Computed values

Calculations on the (11-23) surface of Mo3Te4 [R-3] with r²SCAN yield an electron work function of 5.2 eV.

Calculations on the (112) surface plane of zirconium niobium germanide (ZrNbGe) [P4/nmm, #129] with r²SCAN yield an electron work function of 3.8 eV.

Calculations on the (112) surface of NiCu6Ge [P4/mmm] (no spin) with r²SCAN yield an electron work function of 4.8 eV.

Measurements on TiSi2 (Fddd) find a work function of 4 eV. With r²SCAN, we obtain for the (151) surface plane of C49 TiSi2 [Cmcm, #63] an electron work function of 4.4 eV.

With r²SCAN, we obtain for the (111) surface of TaPd9In2 [P4/mmm] an electron work function of 4.4 eV.

With r²SCAN, we obtain for the (02-21) surface of Ba9Pd6O2 [R-3] an electron work function of 2.1 eV.

Calculations on the (0001) surface plane of tantalum niobium indium nitride (Ta12Nb3In3N7) [P-31m, #162] with r²SCAN yield an electron work function of 4.0 eV.

Calculations on the (001) surface of Ti2BO [I41/amd] with r²SCAN yield an electron work function of 2.1 eV.

With r²SCAN, we obtain for the (314) surface plane of Ta3Re4Al intermetallic [I4/mmm, #139] an electron work function of 4.4 eV.

With r²SCAN, we obtain for the (11-24) surface of Ni2Sn [P63/mmc] (no spin) an electron work function of 4.5 eV.

Calculations on the (101) surface plane of yttrium nickel rhodium arsenide (Y3Ni2RhAs3) [Cmcm, #63] (spin-paired calculation) with r²SCAN yield an electron work function of 3.7 eV.

Calculations on the (100) surface plane of magnesium zirconium nitride (Mg2Zr3N5) [Cmmm, #65] with r²SCAN yield an electron work function of 2.4 eV.

Calculations on the (116) surface plane of MgAu3 intermetallic [I4/mmm, #139] with r²SCAN yield an electron work function of 4.6 eV.

With r²SCAN, we obtain for the (111) surface plane of C15 CeOs2 an electron work function of 2.7 eV.

As measured, TaB (Cmcm) has a work function of 2.9 eV. With r²SCAN, we obtain for the (001) surface plane of CrB-type TaB an electron work function of 3.6 eV.

Calculations on the (112) surface of TaIrGe [Pnma] with r²SCAN yield an electron work function of 4.7 eV.

With r²SCAN, we obtain for the (001) surface of Pd5Ge3 [C2/c] an electron work function of 4.6 eV.

Calculations on the (132) surface plane of nickel gallium silicide (Ni3Ga2Si4) [Immm, #71] (spin-paired calculation) with r²SCAN yield an electron work function of 4.9 eV.

With r²SCAN, we obtain for the (11-22) surface plane of Hf2V3Re intermetallic [P63/mmc, #194] an electron work function of 3.9 eV.

With r²SCAN, we obtain for the (101) surface plane of NiRhPt2 intermetallic [P4/mmm, #123] an electron work function of 5.0 eV.

Calculations on the (113) surface plane of Mn2FePt5 intermetallic [P4/mmm, #123] with r²SCAN yield an electron work function of 4.9 eV.

Calculations on the (150) surface plane of yttrium silicide (YSi3) [Cmcm, #63] with r2SCAN+rVV10 yield an electron work function of 4.0 eV.

Calculations on the (001) surface plane of scandium zirconium nitride (Sc4ZrN4) [C2/m, #12] with r²SCAN yield an electron work function of 3.4 eV.

Calculations on the (010) surface of MgTi4N5 [Immm] with r²SCAN yield an electron work function of 2.8 eV.

Calculations on the (010) surface plane of copper platinum iodide (Cu2PtI3) [Imm2, #44] with r²SCAN yield an electron work function of 5.4 eV.

With r²SCAN, we obtain for the (010) surface plane of titanium vanadium boride (TiVB3) [Cmcm, #63] an electron work function of 3.8 eV.

With r²SCAN, we obtain for the (113) surface plane of TaPt5Al intermetallic [P4/mmm, #123] an electron work function of 5.0 eV.

Calculations on the (001) surface plane of Hf4AsN4Te [Pmmm, #47] with r²SCAN yield an electron work function of 5.4 eV.

Calculations on the (001) surface plane of TaAu2 intermetallic [I4/mmm, #139] with r²SCAN yield an electron work function of 5.2 eV.

Calculations on the (301) surface of RePt8 [I4/mmm] with r²SCAN yield an electron work function of 5.6 eV.

Calculations on the (021) surface plane of manganese tantalum nitride (MnTaN2) [Cmcm, #63] with r2SCAN+rVV10 yield an electron work function of 4.0 eV.

With r²SCAN, we obtain for the (120) surface plane of nickel boride (Ni3B) [Pnma, #62] (spin-paired calculation) an electron work function of 4.8 eV.